Simulation summary

compound	symmetry	system	method	calculated lowest direct bandgap [eV]
MgZn3SeTe3	P3m1	on the lattice of MgCd3SeTe3	PBEsol+D3(BJ)	0.356